Formula & Functional & Shortest bond from adsorbate H to surface Mo [Å] & Longest C-C bond length within the adsorbate [Å] & Longest Mo-N bond length within the adsorbate [Å] & Longest C-N bond length within the adsorbate [Å] \\
\hline
Mo(CH3C(CH2)(CH3)N)((CH3)3CN)(N(CH3)2)2 adsorbed on Si-terminated Mo5Si3(110) & rev-vdW-DF2 & 2.04 & 1.54 & 2.27 & 1.52 \\